Q: What does rev-vdW-DF2 give for the reaction Rh(CH3C(O)CC(CH3)O)(acac)* → Rh(acac)* + CH3C(O)CC(CH3)O* on Al/Rh-terminated RhAl(110) (acac: acetylacetonate) (remark: this method puts whole depositions too far uphill)?
A: The reaction energy (each species adsorbed separately) is -0.26 eV.

Task: estimate the r2SCAN on r2SCAN+rVV10 geometries result for an isolated slab with 6 metal-atom layers built from bulk antipolar Pbca ZrO2 in the (100) orientation (indexed on a 10.1 × 5.3 × 5.1 Å cell, with 2 HCl taken up on each face per 27 Å² cell) (remark: not checked against measurements; sensitive to the arrangement of H).
Answer: magnitude of the difference between its faces' vacuum levels 0.01 eV

Task: estimate the HSE result for interstitial N next to interstitial N in 4H-SiC (space group P63mc) (4H polytype, charge +1, spin 1/2, about C1 symmetry, nucleus: Si with 4 C at 1.85 to 1.90 Å, 2.78 Å from the atom with the most spin) (remark: this charge is never the stable one; the isotropic part lacks core polarization).
Answer: principal ²⁹Si hyperfine value (smallest in size) -91.1 MHz, principal ²⁹Si hyperfine value (middle in size) -91.4 MHz and principal ²⁹Si hyperfine value (largest in size) -136 MHz

Q: What does ωB97X-D3(BJ) give for the product complex of the gas-phase silylation Ni(acac)2 + SiH4 → Ni(SiH3)(acac) + Hacac (triplet; Hacac: acetylacetone (enol), acac: acetylacetonate)?
A: The Ni-O distance (bond that the reaction breaks) is 2.10 Å, the Ni-O Mayer bond order (bond that the reaction breaks) is 0.24, the H-Si distance (bond that the reaction breaks) is 4.82 Å, the H-Si Mayer bond order (bond that the reaction breaks) is 0.00, the Ni-Si distance (bond that the reaction forms) is 2.34 Å and the Ni-Si Mayer bond order (bond that the reaction forms) is 0.90.

Task: estimate the binary-encounter-Bethe (BEB) theory on Hartree-Fock orbitals with an ωB97M-V threshold result for gaseous GeH2(C2H4) (name: (ethylene)dihydridogermanium) (remark: not checked against measurements).
Answer: total electron-impact ionization cross section at 70 eV 9.96 Å², total electron-impact ionization cross section at 100 eV 9.31 Å², total electron-impact ionization cross section at 200 eV 6.98 Å², total electron-impact ionization cross section at 500 eV 3.92 Å² and total electron-impact ionization cross section at 1000 eV 2.34 Å²

Task: estimate the CCSD(T)//ωB97X-D3(BJ) result for Br atom elimination from TeHBr upon gas-phase electron capture to leave the TeH⁻ anion (remark: not checked against measurements).
Answer: thermochemical threshold energy at 0 K -0.02 eV

Q: What does LAK + Boltzmann transport give for MnP-type NiSi(010) with one surface Ni vacancy per cell (114 Å² surface cell) (remark: the same calculation in r2SCAN missed its lab check on pure metals)?
A: The diffuseness 1 - p of electron scattering (share of drift momentum lost, 0 if specular) is 0.601, the added resistivity times thickness per surface of a thick film (averaged over current directions) is 13.07 μΩ cm nm, the added resistivity times thickness per surface of a thick film (current along [100]) is 9.24 μΩ cm nm, the added resistivity times thickness per surface of a thick film (current along [001]) is 16.90 μΩ cm nm, the diffuse-scattering cross-section per defect is 22.9 Å² and the rise in resistivity times thickness over the clean surface's, scaled to one defect per nm² is 4.99 μΩ cm nm.

Task: estimate the r2SCAN with HSE06 band edges result for Ni on Al's site in ScAl7N8 (space group Cm) (an ordered alloy, on the 2a site with 4 N neighbours at a mean 1.91 Å) (remark: this method missed its lab check on levels).
Answer: zero phonon line (electron capture at charge 0) 2.87 eV, relaxation energy (electron capture at charge 0) 0.63 eV, mean phonon energy (electron capture at charge 0) 80 meV, lower bound on the Huang Rhys factor (electron capture at charge 0) 7.8, classical barrier to nonradiative capture (electron capture at charge 0) 2.00 eV and emission width at 300 K (electron capture at charge 0) 0.55 eV

Q: What does HSE06 ΔSCF on r2SCAN+rVV10 geometries give for an N atom (in a molecule with no bond to the surface; bonded to 3 H; accepting an H bond from O, donating an H bond to O) of intact adsorbed NH3 on amorphous SiO2 surface at a coverage of 4.1 OH per nm² (coverage 0.69 per nm²) (remark: not checked against measurements; one small patch, and a learned potential made the glass; the surface is metastable, as it has a lower form)?
A: The core-level N 1s binding-energy shift (relative to N bonded to 3 H in gaseous NH3) is 0.15 eV.

Q: What does r²SCAN give for a vacancy–carbon defect pair (V_O–C_O) in ordered Hf0.5Zr0.5O2 (space group Pc) (polar orthorhombic phase, Hf and Zr in alternate (001) planes, charge -2, on the O site with 2 Hf at 2.13 to 2.25 Å and 2 Zr at 2.13 to 2.26 Å and the O site with 2 Hf at 2.12 to 2.24 Å and 2 Zr at 2.15 to 2.26 Å, atom: Zr with 1 C at 2.10 Å and 5 O at 2.12 to 2.27 Å, 2.1 Å from the defect)?
A: The Bader charge of Zr (ground state) is 2.25 e and the change in the Bader charge of Zr (from the perfect crystal) is -0.42 e.

Task: estimate the PBEsol ΔSCF on HSE06 geometries result for an O atom (bonded to 2 Si at 1.65 to 1.70 Å and 1 Hf at 2.18 Å; 4.4 Å into the amorphous HfSiO4 from the interface) in a stack of (001)Si/HfSiO4 structure (remark: atoms' shifts narrowly missed their lab check; one small model of the interface).
Answer: core-level O 1s binding-energy shift (relative to the mean line inside the amorphous HfSiO4) 1.57 eV, initial-state part of the O 1s shift (relative to the mean line inside the amorphous HfSiO4) 1.29 eV and final-state (screening) part of the O 1s shift (relative to the mean line inside the amorphous HfSiO4) 0.28 eV

Q: What does ωB97M-V/SMD//B3LYP-D4 with 12 explicit outer waters give for the uncharged aqueous species [Ru(SO4)(H2O)5] (octahedral, singlet, ligand bound by 1 sulfuryl O; ligand, in any protonation state: sulfate)?
A: The total intrinsic atomic orbital charge on the outer waters is 0.15 e.